When Al<sub>2</sub>Zn<sub>2</sub>Au<sub>5</sub>(001) (space group C2/m, monoclinic) (15.5 Å film) is calculated with HSE12s (remark: doubtful: it includes the strain energy of another functional's geometry), the surface energy σ is 0.7 J m-2.
We ran rev-vdW-DF2 on PdSeI2 (space group P21/m) and found that its mean density of states in a window of roughly ±0.4 eV centred on E<sub>F</sub> is 0.310 states/eV per atom.
We ran PET-OMat-S (machine-learned potential) on AgV<sub>2</sub>O<sub>6</sub>(100) (space group P-1, triclinic) (10.4 Å film) and found that its surface energy σ is 0.4 J m-2.
When SnCs<sub>2</sub>Cl<sub>4</sub>Br<sub>2</sub> (space group I4/mmm, tetragonal) is calculated with evGW0@r²SCAN, the calculated highest occupied to lowest unoccupied eigenvalue gap is 5.007 eV.
We ran r²SCAN+rVV10 on Fe<sub>5</sub>Ge<sub>3</sub> (space group P6<sub>3</sub>/mcm, hexagonal) and found that its mean density of states in a window of roughly ±0.4 eV centred on E<sub>F</sub> is 0.676 states/eV per atom, its spin polarisation of the electronic states near the Fermi level is -51.55 % and its maximum local spin moment is 2.846 μB. Measurements on Fe5Ge3 (B8_2, P63/mmc) find an ordered moment of 1.9 μB (for Fe, 0 K, 2d site).
We ran r2SCAN meta-GGA on PbBiPd<sub>14</sub>As<sub>4</sub> (space group Cmmm, orthorhombic) and found that its mean density of states in a window of roughly ±0.4 eV centred on E<sub>F</sub> is 0.441 states/eV per atom.
When ordered Ga<sub>0.5</sub>Al<sub>0.5</sub>P(100) (space group C2/m, monoclinic) (6.4 Å film) is calculated with HSE06 hybrid DFT, the E<sub>vac</sub> − E<sub>VBM</sub> is 6.1 eV.
We ran HSE06 hybrid DFT on a sheet of Re<sub>2</sub>CoO<sub>8</sub> (space group P-3m1, trigonal) (1 layer) and found that its maximum local spin moment is 2.724 μB.
We ran MS-PBEl on V3Se2S2 (space group Cm) (remark: doubtful) and found that its calculated E<sub>g</sub> is 0.0 eV.
When CoPdHf3Si4 (space group Cm) is calculated with HSE06 hybrid DFT, the calculated E<sub>g</sub> is 0.0 eV.
When NiRu<sub>2</sub>GeSi<sub>2</sub> (space group P4/mmm, tetragonal) is calculated with MACE-MPA-0 (machine-learned potential), the frequency of the lowest Γ-point optical mode (negative values denote imaginary frequencies) is 68.11 1/cm.
We ran PET-OMat-S (machine-learned potential) on K3Au3As2 (space group R-3m) and found that its E<sub>form</sub> is -0.5 eV per atom.